HSE predicts that the (100) Ba$_{2}$HgSb$_{2}$ surface (space group Cmc2$_{1}$, no. 36) (t$_{film}$ = 4.9 Å) has a computed VBM–CBM gap of 1.57 eV.

r²SCAN predicts that the (100) Li$_{2}$BaAs$_{2}$ surface (space group I4/mmm, no. 139) (t$_{film}$ = 9.0 Å) has a computed VBM–CBM gap of 0.53 eV.